CuSiO3 (Pmma), -1.6% biaxial strain in the (001) plane by PBE0 (remark: not the ground state) -> magnetic moment 0.20 μB per atom
FeIrZn$_{4}$ (C2/m) by LDA -> magnetic moment 0.00 μB per atom
rhombohedral BiFeO$_{3}$ by HISS -> magnetic moment 0.00 μB per atom; vs measured: BiFeO3 (perovskite): saturation moment per atom 0.01 μB (in a saturating field, 5 K, weak ferromagnetism of canted antiferromagnet, epitaxial film, SQUID magnetometry)
Cs$_{2}$MnF$_{5}$ (P4/mmm), (001) biaxial strain, ε$_{∥}$ = +1.5%, ε$_{⊥}$ = 0 by PBEsol (remark: not the ground state) -> magnetic moment 0.50 μB per atom
TaCo (R$\bar{3}$m) by r2SCAN -> magnetic moment 0.83 μB per atom
U$_{2}$CoS$_{5}$ (C2/c), +3% isotropic strain within the (001) plane by HSE06 -> magnetic moment 0.62 μB per atom
rutile VO$_{2}$ (P4$_{2}$/mnm), +1.2% strain applied along the [110] axis by OFR2 -> magnetic moment 0.33 μB per atom
Hf$_{2}$Fe$_{2}$RhPdAl$_{2}$ (P$\bar{4}$m2) by mBEEF -> magnetic moment 0.12 μB per atom